Simulation summary

Tetrakis(dimethylamido)hafnium adsorbed on a full inhibitor layer of (dimethylamino)trimethylsilane (bound by SiMe3(NMe2) + H* → SiC3H9* + C2H7N; 2.5 per nm²), less one molecule per cell, on amorphous Si2N2O surface terminated with 1.7 NH2, 3.4 OH and 3.4 NH groups per nm² (supercell area of 1.18 nm²) was studied in transition-state theory on HSE06-D3(BJ)//r2SCAN+rVV10 (remark: not checked against measurements; one patch of a glass that a learned potential made; the slab has a lower form; with estimated vibrations), where its Arrhenius activation energy of molecular desorption at 250 °C equals 0.81 eV, its lg(k_des/s⁻¹), molecular desorption, T = 150 °C equals 9.4, its lg(k_des/s⁻¹), molecular desorption, T = 250 °C equals 11.3 and its lg(k_des/s⁻¹), molecular desorption, T = 350 °C equals 12.5.

The reaction Ru(EtCp)* + H2 → RuH* + EtCpH on Cu2O(100) with 5.6 bridging OH per nm² (a model of copper's native oxide), carrying the product of O-H* + Ru(EtCp)(dmpd) → O-Ru(EtCp)* + Hdmpd (supercell area 1.43 nm², p_gas = 10 Pa) was studied in transition-state theory on rev-vdW-DF2//r2SCAN+rVV10 (remark: not checked against measurements; a spin crossing wasn't calculated; the precursor's own reaction is doubtful), where its activation energy for reaction out of the adsorbed state from the Arrhenius equation at 250 °C equals 1.05 eV, its log10 k_fwd (k_fwd in s⁻¹, adsorbed reactant) at 250 °C equals 0.3, its log10 of the rate constant of the reverse reaction in s⁻¹ at 250 °C equals 4.5 and its lg(rf / s⁻¹) per site, reverse reaction excluded, T = 250 °C equals -7.6.

Within transition-state theory on rev-vdW-DF2//r2SCAN+rVV10, the reaction O-H* + Mo(C6H6)2 → O-Mo(C6H6)(C6H6·H)* on TiN(111), with a full layer of O in the places of the next N, and H on one O in three (0.93 nm² cell, gas at 10 Pa) (remark: this method missed its lab check on sticking probabilities; a lower path may exist; the path was followed in a higher electronic state; with estimated vibrations) is found to have a log10 k_fwd (k_fwd in s⁻¹, adsorbed reactant) at 250 °C of -4.1.

The reaction MoOCl4 → MoCl4* + O* on Si(100)-(2×1), with one NH2 and one H on each dimer, and every NH2 on the same side of the row (1.18 nm² cell, gas at 10 Pa) was studied in transition-state theory on optB88-vdW//r2SCAN+rVV10 (remark: r2SCAN+rVV10 missed its lab check on sticking probabilities; with estimated vibrations), where its log10 of the rate constant of the reverse reaction in s⁻¹ at 250 °C equals -8.0 and its log10 of the reactive uptake coefficient at 250 °C equals 0.0.

Within transition-state theory on r2SCAN+rVV10, the reaction SiH2(NEt2)2 → C8H21N2Si* + H* (by C-H scission; SiH2(NEt2)2 = bis(diethylamino)silane) at a full inhibitor layer of butanethiol (bound by BuSH → C4H9S* + ½ H2; 6.1 per nm²), less one molecule per cell, on clean Cu(111) surface (supercell area 1.48 nm², p_gas = 10 Pa) (remark: not checked against measurements; an unconfirmed saddle; with estimated vibrations) is found to have an activation energy for reaction out of the adsorbed state from the Arrhenius equation at 250 °C of 2.05 eV, a log10(ν / s⁻¹) of the reaction out of the adsorbed state at 250 °C of 12.2, a log10 k_fwd (k_fwd in s⁻¹, adsorbed reactant) at 250 °C of -7.5, a log10 of the rate constant of the reverse reaction in s⁻¹ at 250 °C of 8.6 and a log10 of the reactive uptake coefficient at 250 °C of -21.0.

Within transition-state theory on rev-vdW-DF2//r2SCAN+rVV10, HfCl4 adsorbed on a full inhibitor layer of (3-aminopropyl)triethoxysilane (bound by APTES → SiC7H18NO2* + C2H5O*; 1.3 per nm²) on clean W(110) surface (supercell area 1.48 nm², p_gas = 10 Pa) (remark: not checked against measurements; the adsorbed precursor has a lower state, perhaps behind a barrier; the reference layer relaxed to a lower form; with estimated vibrations) is found to have a log10 θeq of the intact molecule at 250 °C, neglecting reactions of -9.1.

Within r2SCAN+rVV10, the reaction Ru(acac)2(CO)2 → Ru(acac)2(CO)* + CO (Ru(acac)2(CO)2 = bis(acetylacetonato)dicarbonylruthenium) on m-ZrO2(-111) hydroxylated with 4.5 bridging OH nm⁻² (supercell area of 1.33 nm²) is found to have a Ru–O separation at the saddle point for the bond that forms of 2.94 Å, a Ru–C separation at the saddle point for the bond that breaks of 2.82 Å and a lower bound on the imaginary frequency of the transition state of 85 cm⁻¹.

The reaction C2H5* + H2O → C2H6O + H* at a full inhibitor layer of iodoethane (bound by EtI → C2H5* + I*; 1.7 per nm²) on amorphous HfO2 with 6.7 OH per nm² (1.19 nm² cell) was studied in optB88-vdW//r2SCAN+rVV10 (remark: r2SCAN+rVV10 missed its lab check on layers' densities and losses; one patch of a glass that a learned potential made; other bonds change too), where its reaction energy to the fully separated products, referenced to the separated reactants equals 0.27 eV and its ΔE_des (gaseous product) equals 1.02 eV.

H2 adsorbed on a full inhibitor layer of acetic acid (bound by AcOH → C2H3O2* + H*; 3.2 per nm²) on bare C54-TiSi2(001) slab (supercell area of 1.57 nm²) was studied in transition-state theory on r2SCAN+rVV10 (remark: this method missed its lab check on layers' densities and losses; the slab has a lower form), where its Arrhenius activation energy of molecular desorption at 250 °C equals 0.00 eV, its lg(A/s⁻¹) for desorption of the undissociated molecule, T = 250 °C equals 12.9, its lg(k_des/s⁻¹), molecular desorption, T = 150 °C equals 12.9, its lg(k_des/s⁻¹), molecular desorption, T = 250 °C equals 12.9, its lg(k_des/s⁻¹), molecular desorption, T = 350 °C equals 12.9 and its lg(k_des/s⁻¹), molecular desorption, T = 450 °C equals 12.9.

The reaction N-H* + MoOCl4 → N-MoCl4(OH)* on α-cristobalite SiO2(101) surface with 4.9 NH2 groups per nm² (supercell area of 1.63 nm²) was studied in HSE06-D3(BJ)//r2SCAN+rVV10 (remark: not checked against measurements; includes a surface proton's move; other bonds change too; the slab has a lower form; the surface is metastable, as it has a lower form), where its ΔE_rxn (separated reactants → adsorbed products) equals 0.10 eV.

Bis(2,4-dimethylpentadienyl)ruthenium adsorbed on amorphous Al2O3 with 7.2 OH per nm² (2.22 nm² cell, gas at 10 Pa) was studied in transition-state theory on rev-vdW-DF2//r2SCAN+rVV10 (remark: not checked against measurements; one patch of a glass that a learned potential made; the slab has a lower form), where its log10 θeq of the intact molecule at 250 °C, neglecting reactions equals -5.2.

Within transition-state theory on optB88-vdW//r2SCAN+rVV10, bis(N,N'-diisopropylacetamidinato)manganese adsorbed on a-Si3N4 with an areal density of 4.3 per nm² for NH2 and 4.3 per nm² for NH (supercell area 2.33 nm², p_gas = 10 Pa) (remark: not checked against measurements; one patch of a glass that a learned potential made; the adsorbed molecule has a nearly broken bond; the slab has a lower form) is found to have a log10 θeq of the intact molecule at 250 °C, neglecting reactions of -4.4.

Within transition-state theory on rev-vdW-DF2//r2SCAN+rVV10, MoF6 adsorbed on hydroxylated rutile SnO2(110), with 4.7 terminal OH and 4.7 bridging OH per nm² (supercell area 1.29 nm², p_gas = 10 Pa) (remark: not checked against measurements; includes a surface proton's move; sensitive to the slab's thickness) is found to have a log10 θeq of the intact molecule at 250 °C, neglecting reactions of -5.6.

Within r2SCAN+rVV10, MoO2Br2 adsorbed on disordered RuO2 layer on Ru(0001), with 3.8 OH per nm² (a model of ruthenium's native oxide) (1.57 nm² cell) (remark: includes a change of the surface's moments; one patch of a glass that a learned potential made; the adsorbed molecule has a nearly broken bond) is found to have a nearest-neighbor distance from the molecule's Mo to surface O of 1.93 Å, a nearest-neighbor distance from the molecule's Br to surface Ru of 2.49 Å, a nearest-neighbor distance from the molecule's O to surface Ru of 1.99 Å, a maximum Mo-Br bond elongation upon adsorption of 21 % and a net charge of the adsorbed molecule by Bader charge analysis of -0.03 e.

Within transition-state theory on r2SCAN+rVV10, bis(cyclopentadienyl)ruthenium adsorbed on hydroxylated wurtzite ZnO(0001), with 5.6 bridging OH per nm² (1.08 nm² cell) (remark: not checked against measurements; the polar slab has an unscreened field) is found to have an Arrhenius activation energy of molecular desorption at 250 °C of 0.71 eV, a lg(A/s⁻¹) for desorption of the undissociated molecule, T = 250 °C of 16.1, a lg(k_des/s⁻¹), molecular desorption, T = 150 °C of 7.7, a lg(k_des/s⁻¹), molecular desorption, T = 250 °C of 9.3, a lg(k_des/s⁻¹), molecular desorption, T = 350 °C of 10.4 and a lg(k_des/s⁻¹), molecular desorption, T = 450 °C of 11.1.

The reaction [C2H5O]* + MoCl5 → Cl* + [C2H5O]MoCl4 at a full inhibitor layer of ethanol (bound by EtOH + OH* → C2H5O* + H2O; 3.4 per nm²) on amorphous WO3 surface bearing 4.1 OH groups per square nanometer, a model of the native oxide on W metal (supercell area 1.46 nm², p_gas = 10 Pa) was studied in transition-state theory on r2SCAN+rVV10 (remark: not checked against measurements; a higher saddle may lie on the way; an unconfirmed saddle; one patch of a glass that a learned potential made; with estimated vibrations), where its log10 of net reaction events per site per second at 250 °C, disregarding competing reactions equals -9.5, its log10 of net reaction events per site per second at 400 °C, disregarding competing reactions equals -7.5 and its log10 of net reaction events per site per second at 550 °C, disregarding competing reactions equals -6.1.

The reaction [C4H7O]* + Ru(tmm)(CO)3 → [C4H7O]Ru(tmm)(CO)2* + CO (Ru(tmm)(CO)3 = tricarbonyl(trimethylenemethane)ruthenium) at a full inhibitor layer of butanal (bound by butanal → C4H7O* + ½ H2; 6.1 per nm²) on clean Co(0001) surface (supercell area 1.47 nm², p_gas = 10 Pa) was studied in transition-state theory on r2SCAN+rVV10 (remark: not checked against measurements; from a constrained structure, not a true saddle; the final products' energy is unknown; with estimated vibrations), where its log10 of net reaction events per site per second at 150 °C, disregarding competing reactions equals -75.1, its log10 of net reaction events per site per second at 250 °C, disregarding competing reactions equals -61.0 and its log10 of net reaction events per site per second at 350 °C, disregarding competing reactions equals -51.4.

Within transition-state theory on rev-vdW-DF2//r2SCAN+rVV10, the reaction Mo(PhEt)2 → Mo(PhEt)* + PhEt* (Mo(PhEt)2 = bis(ethylbenzene)molybdenum) at a full inhibitor layer of butylphosphonic acid (bound by BuPO3H2 → PC4H10O3* + ½ H2; 5.9 per nm²), less one molecule per cell, on bare Mo(110) (1.54 nm² cell, gas at 10 Pa) (remark: not checked against measurements; a structure isn't fully relaxed; a surface atom is drawn up, over an unknown barrier; from a constrained structure, not a true saddle; its electronic state is in doubt; the inhibitors move aside, over an unknown barrier; the reference layer relaxed to a lower form; with estimated vibrations) is found to have a log10 k_fwd (k_fwd in s⁻¹, adsorbed reactant) at 250 °C of -71.9.

The reaction Ru(PhEt)(Et-chd) → RuC8H12* + C8H10* (and then C8H10 leaves to the gas; Ru(PhEt)(Et-chd) = (1-ethyl-1,4-cyclohexadiene)(ethylbenzene)ruthenium) on amorphous Ta2O5 with 4.7×10¹⁴ OH/cm² (supercell area of 1.27 nm²) was studied in HSE06-D3(BJ)//r2SCAN+rVV10 (remark: r2SCAN+rVV10 missed its lab check on barriers; a lower path may exist; crowded by its periodic images; one patch of a glass that a learned potential made; the saddle may be that of another motion; the slab has a lower form), where its activation energy from the adsorbed state equals 1.92 eV and its ETS relative to the separated reactants equals 0.22 eV.

Tetrakis(dimethylamido)hafnium adsorbed on a full inhibitor layer of 3-hexyne (bound by hexyne → C6H9* + ½ H2; 3.2 per nm²), less one molecule per cell, on clean c-TaN(100), distorted (supercell area 1.54 nm², p_gas = 10 Pa) was studied in transition-state theory on rev-vdW-DF2//r2SCAN+rVV10 (remark: not checked against measurements; its electronic state is in doubt; the ideal slab's distortion is peculiar to this cell; with estimated vibrations), where its log10 θeq of the intact molecule at 250 °C, neglecting reactions equals -7.7.

Tetrakis(dimethylamido)hafnium adsorbed on a full inhibitor layer of aniline (bound by aniline → C6H6N* + ½ H2; 3.0 per nm²), less one molecule per cell, on clean Rh(111) surface (supercell area 0.99 nm², p_gas = 10 Pa) was studied in transition-state theory on optB88-vdW//r2SCAN+rVV10 (remark: not checked against measurements; its electronic state is in doubt; r2SCAN+rVV10's magnetism here may be an artefact; with estimated vibrations), where its log10 θeq of the intact molecule at 250 °C, neglecting reactions equals -4.8.

The reaction MoO(OH)(acac)2* + H2 → (MoO(OH)(acac)2·H2)* (with its H-H bond parted) on AlN(0001), with NH2 on three in four of the top Al atoms and NH3 on the rest, carrying the product of N-H* + MoO2(acac)2 → N-MoO(OH)(acac)2* (supercell area 1.00 nm², p_gas = 10 Pa) was studied in transition-state theory on r2SCAN+rVV10 (remark: not checked against measurements; the path was followed in a higher electronic state; the polar slab has an unscreened field; the precursor's own reaction is doubtful; the reference surface relaxed to a lower form; with estimated vibrations), where its log10(ν / s⁻¹) of the reaction out of the adsorbed state at 250 °C equals 12.3 and its log10 k_fwd (k_fwd in s⁻¹, adsorbed reactant) at 250 °C equals -3.4.

The reaction MoCp2H2 → MoH(C5H5)2* + H* (MoCp2H2 = bis(cyclopentadienyl)dihydridomolybdenum) on amorphous MoO3 surface bearing 4.1 OH groups per square nanometer, a model of the native oxide on Mo metal (supercell area 1.46 nm², p_gas = 10 Pa) was studied in transition-state theory on optB88-vdW//r2SCAN+rVV10 (remark: r2SCAN+rVV10 missed its lab check on sticking probabilities; one patch of a glass that a learned potential made; the path was followed in a higher electronic state), where its log10 k_fwd (k_fwd in s⁻¹, adsorbed reactant) at 250 °C equals 3.6, its log10 of the rate constant of the reverse reaction in s⁻¹ at 250 °C equals 12.7 and its lg(rf / s⁻¹) per site, reverse reaction excluded, T = 250 °C equals 3.5.

Within transition-state theory on optB88-vdW//r2SCAN+rVV10, the reaction [C4H9S]* + Hf(NMe2)4 → NMe2* + [C4H9S]Hf(NMe2)3 (Hf(NMe2)4 = tetrakis(dimethylamido)hafnium) at a full inhibitor layer of butanethiol (bound by BuSH → C4H9S* + H*; 2.5 per nm²) on pristine TiC(100) (supercell area 1.21 nm², p_gas = 10 Pa) (remark: not checked against measurements; from a constrained structure, not a true saddle; the true top may be higher; with estimated vibrations) is found to have an activation energy for reaction out of the adsorbed state from the Arrhenius equation at 250 °C of 1.20 eV, a log10 k_fwd (k_fwd in s⁻¹, adsorbed reactant) at 250 °C of -1.8 and a log10 of the reactive uptake coefficient at 250 °C of -10.5.

The reaction Hf(NMe2)4 → C8H23HfN4* + H* (by C-H scission; Hf(NMe2)4 = tetrakis(dimethylamido)hafnium) at a full inhibitor layer of benzenethiol (bound by PhSH → C6H5S* + ½ H2; 1.9 per nm²), less one molecule per cell, on clean Ru(0001) surface (supercell area 1.57 nm², p_gas = 10 Pa) was studied in transition-state theory on r2SCAN+rVV10 (remark: not checked against measurements; with estimated vibrations), where its activation energy for reaction out of the adsorbed state from the Arrhenius equation at 250 °C equals 0.44 eV, its log10(ν / s⁻¹) of the reaction out of the adsorbed state at 250 °C equals 13.1, its log10 k_fwd (k_fwd in s⁻¹, adsorbed reactant) at 250 °C equals 8.9, its log10 of the rate constant of the reverse reaction in s⁻¹ at 250 °C equals 6.1 and its log10 of the reactive uptake coefficient at 250 °C equals 0.0.

Within RPBE//r2SCAN+rVV10, bis(acetylacetonato)dicarbonylruthenium adsorbed on bare Pt(111) (1.67 nm² cell) (remark: not checked against measurements; its electronic state is in doubt; the adsorbed molecule has a nearly broken bond) is found to have an adsorption energy of the intact molecule, negative when bound of 0.84 eV.